[SCAN] ordered In₀.₅Ga₀.₅Te, free-standing 2D crystal, 2L, θ = 180°, Te atop Te (remark: doubtful): electron affinity χ = 4.17 eV
[r2SCAN+rVV10] PtSe2, sheet, two layers, turned 180°, Se over a deeper Se (remark: doubtful): electron affinity χ = 4.57 eV
[r2SCAN] WTe2, sheet, two layers, parallel, Te over W (remark: doubtful): electron affinity χ = 3.66 eV
[LDA] BiSbSeTe2, sheet, two layers, parallel, Te over Se (remark: doubtful): electron affinity χ = 4.75 eV
[HSE06] MgI2, sheet, two layers, parallel, I over I: electron affinity χ = 2.50 eV
[LDA+U] CoO₂, free-standing 2D crystal, parallel-stacked bilayer, O on top of O: electron affinity χ = 7.68 eV
[PBE+D3(BJ)] InGaSSe, sheet, two layers, parallel, Se over Ga (remark: doubtful): electron affinity χ = 4.69 eV
[PBE+D3(BJ)] PtSSe, free-standing 2D crystal, parallel-stacked bilayer, Se on top of Se (remark: doubtful): electron affinity χ = 5.32 eV
[HSE06] InS, free-standing 2D crystal, 2L, θ = 180°, S atop S: electron affinity χ = 4.24 eV
[PBE+D3] BiSbSTe2, sheet, two layers, turned 180°, Te over Te (remark: doubtful): electron affinity χ = 4.30 eV
[r2SCAN] BiSbSnTe₄, free-standing 2D crystal (remark: doubtful): electron affinity χ = 4.24 eV
[PBEsol+D3(BJ)] BiSbTe₃, free-standing 2D crystal, 180°-twisted bilayer with Te directly above non-interfacial Te (remark: doubtful): electron affinity χ = 4.22 eV
[PBE+D3(BJ)] BiInSeTe₂, free-standing 2D crystal, 2L, parallel, top-layer Te over bottom-layer Se (remark: doubtful): electron affinity χ = 5.07 eV
[LDA] Bi₂GeTe₄, free-standing 2D crystal, 2L, θ = 180°, Te atop Te (remark: doubtful): electron affinity χ = 4.38 eV
[HSEsol] S₂W, free-standing 2D crystal: electron affinity χ = 3.68 eV
[HSE06@PBE] Cl₂Pb, free-standing 2D crystal, bilayer, parallel stacking, Cl above subsurface Cl: electron affinity χ = 4.08 eV